Computed values

NbSi2 (niobium disilicide) (space group P6222), interstitial B (B_i), lowest-energy site, B coordinated by 4 Si and 4 Nb, referenced to α-rhombohedral B by PBEsol on rescaled r2SCAN geometries (remark: not checked against measurements) → energy of solution ΔE_sol (ZPE not included) 0.97 eV
AlN (aluminium nitride), complex of a Be substitutional on Al and a C substitutional on N (Be_Al–C_N), charge -1, spin 1/2, about C3v symmetry, nucleus: N with 4 Al at 1.88 to 1.93 Å, 3.02 Å from the atom with the most spin, mean of 3 alike by HSE06 hybrid DFT → ¹⁴N isotropic hyperfine coupling constant 6.12 MHz, ¹⁴N anisotropic hyperfine constant b (A∥ = a + 2b) 1.69 MHz, ¹⁴N quadrupole coupling constant e²qQ/h 0.08 MHz, integrated spin magnetization in the atom's Voronoi volume 0.031 electrons, integrated s spin density inside the atomic PAW sphere 0.002 electrons, integrated p spin density inside the atomic PAW sphere 0.021 electrons
hydroxylated α-Al2O3(0001), with 15.3 bridging OH per nm², then modified (added HF: 0.7 per nm²), recoil ejection of F from the surface, single trajectory, F bonded to 2 Al atoms of the slab and 3.22 Å lower than the highest atom, given 9.583 eV of kinetic energy along the outward normal, 1.37 nm² supercell, T = 0 K by r2SCAN molecular dynamics → instantaneous restoring force experienced by F at time 46.32 fs 0.62 eV/Å, instantaneous restoring force experienced by F at time 53.54 fs 0.51 eV/Å
gas-phase dissociation NbF5(SMe2)⁺ (in loosely held pieces) → NbF4(SMe2)⁺ + F by ωB97M-V//ωB97X-D3(BJ) (remark: not checked against measurements) → fragmentation energy at 0 K 3.35 eV
O vacancy near the amorphous La2O3/amorphous SiO2 interface, distance to interface 1 = 2.4 Å, in a-La2O3, La coordination number 3 by r2SCAN meta-GGA (remark: one site in one model; a lower structure may be missing; the same calculation in HSE06 missed its lab check) → disproportionation energy U_eff for 2 D^q → D^(q+1) + D^(q−1), q = +1 0.72 eV
F-doped Σ3 (111)[1-10] coherent twin grain boundary of fcc Al, taking the place of aluminum atoms, 2.89 solute atoms per square nanometre by PBEsol + Landauer transport (remark: the same calculation in r2SCAN missed its lab check on pure metals' clean boundaries; the solute hardly binds there; the solute's site lies off the boundary plane; may not be converged) → change in specific resistance relative to the clean grain boundary 0.168 fΩ m², RA product 0.299 fΩ m², mean electron reflection probability 30.6 %, Landauer G/A 1.021 ×10¹⁵ S/m²
RuSi (ruthenium monosilicide) (space group Pm-3m), Ir in solid solution, chemical-potential range limited by precipitation of the pure elements or by vacancies forming spontaneously, without other compounds as competing phases by PBEsol on r2SCAN geometries (remark: the same calculation in r2SCAN missed its lab check; this route is in doubt) → Ru-rich equilibrium activation enthalpy of diffusion via V_Ru, with its most stable site as the zero of energy 5.39 eV, equilibrium Ea for Si-vacancy-assisted diffusion from the ground-state site, Ru-rich 3.93 eV, equilibrium Ea for Ru-vacancy-assisted diffusion from the ground-state site, Si-rich 4.47 eV, Si-rich equilibrium activation enthalpy of diffusion via V_Si, with its most stable site as the zero of energy 6.69 eV
ZrCl4 adsorbed on fluorinated bixbyite Y2O3(111), with 9.3 F per nm², coverage 0.52 per nm², intact by r2SCAN+rVV10 (remark: one of several forms of this termination) → surface distortion energy 1.60 eV, adsorbate deformation energy 2.14 eV, adsorbate-surface interaction energy relative to the deformed fragments -6.45 eV, ΔEc,nl on adsorption (nonlocal dispersion term) -0.49 eV, change in zero-point energy upon adsorption 0.03 eV, highest normal-mode wavenumber of the adsorbate in the harmonic approximation 401 cm-1
zinc-blende GaAs (space group F-43m), Au on Ga's site, charge +1, spin 3/2, about C3v symmetry, nucleus: As with 3 Ga at 2.46 to 2.47 Å and 1 Au at 2.53 Å, 2.53 Å from the atom with the most spin by DD-PBE0 on HSE06 geometries (remark: the ground state is unsure) → integrated spin magnetization in the atom's Voronoi volume 0.317 electrons
cleavage of the Si–Ge bond by HF in water for the Si(GeH3)(OH)2-GeH3 cluster model of SiGe, 1 M etchant, no further explicit water, direct path not via an adduct by r2SCAN-D4/SMD//B3LYP-D4 (remark: this method missed its lab check; ωB97M-V's barriers for Ge and SiGe are far above those from measured etch rates) → Gibbs free energy barrier at 25 °C (largest rise from the reactants or any preceding minimum) 136.4 kJ/mol, decadic logarithm of the Eyring–Polanyi rate per bond in s⁻¹ at 25 °C with etchant at 1 mol dm⁻³ -11.1
Ta_i in amorphous Si3N4, +2 charge state, Fermi level at the middle of the gap, averaged over supercells using the most stable site in each by r2SCAN+rVV10 on r2SCAN geometries (remark: not checked against measurements; a learned potential made the glass; the guest binds to a flaw of the glass in some cells) → solution energy referenced to bulk Ta 1.95 eV, solution energy relative to an isolated Ta atom -6.35 eV
ZnO (zinc monoxide), complex of a Cu substitutional on Zn and a S substitutional on O (Cu_Zn–S_O), charge +1, spin 1, about Cs symmetry, nucleus: O with 4 Zn at 1.95 to 1.98 Å, 5.34 Å from the atom with the most spin, mean of 2 alike by HSE06 hybrid DFT → integrated p spin density inside the atomic PAW sphere 0.019 electrons
bare Cu(111), reaction NMe2* + H* → HNMe2 (ligand's removal by adsorbed hydrogen; following HNMe2 → NMe2* + H*), 0.88 nm² cell by RPBE//r2SCAN+rVV10 (remark: not checked against measurements) → activation barrier from the start of the path 0.76 eV, reverse barrier from the adsorbed products 1.73 eV
the gas-phase abstraction SiBr4 + GeH3 → SiBr3 + GeH3Br by r2SCAN-D4//ωB97X-D3(BJ) → enthalpy of reaction at 298 K 10.8 kJ/mol
gallium zinc oxide (amorphous, 2 Ga per 1 Zn), Ga atom (neighbours O at 1.84, 1.89 and 1.89 Å; H at 1.56 Å; nearest metal Zn at 3.15 Å; 1.56 Å from the defect) at an O vacancy holding two H (charge 0; as two H on metals; the missing O was bonded to 2 Ga and 1 Zn; nearest metals Ga at 2.0 Å, Zn at 2.0 Å, Ga at 2.3 Å, Ga at 3.2 Å and Ga at 3.2 Å) by HSE06 on r2SCAN geometries (remark: such values missed their lab check; a learned potential made the glass) → ⁷¹Ga quadrupole coupling constant (C_Q) -19.8 MHz, asymmetry parameter of the nuclear quadrupole interaction 0.56
wurtzite GaN (space group P63mc), As on N's site next to Sc on Ga's site, charge +2, spin 1, about Cs symmetry by HSE06 hybrid DFT → sum of As atomic spin populations 0.82 electrons, sum of Ga atomic spin populations 0.20 electrons, sum of N atomic spin populations 0.98 electrons, sum of Sc atomic spin populations -0.01 electrons